Within r²SCAN+rVV10, MnIrPt6 (I4/mmm) (+2.4% biaxial strain in the (001) plane) is found to have a net magnetic moment of 0.00 μB per atom. Ba₄NiAgO₈ (Cmmm) (+2% uniaxial strain along [100], other dimensions held) was studied in DFT-PBEsol, where its net magnetic moment equals 0.05 μB per atom. Within hybrid DFT (HSE06), LuVO3 (Pnma) (at 10 GPa) is found to have a net magnetic moment of 0.40 μB per atom. Within DFT (r2SCAN), TaAlCo₃Ni (R3m) is found to have a net magnetic moment of 0.62 μB per atom. Within DFT-PBEsol, VFe₂Pt₂ (C2/m) (+2% uniaxial strain along [010], other dimensions held) (remark: doubtful) is found to have a net magnetic moment of 0.90 μB per atom. Within LAK, MnNi6Ga (P4/mmm) (-2.4% uniaxial strain along [001], other dimensions held) is found to have a net magnetic moment of 0.87 μB per atom. Within mBEEF, CeZnIn (P6₃/mmc) (+2.25% biaxial strain in the (11-20) plane) is found to have a net magnetic moment of 0.54 μB per atom. Within v2-sregTM, Hf₂VS₂Se₄ (P-3m1) (-1.6% uniaxial strain along [0001]) is found to have a net magnetic moment of 0.12 μB per atom.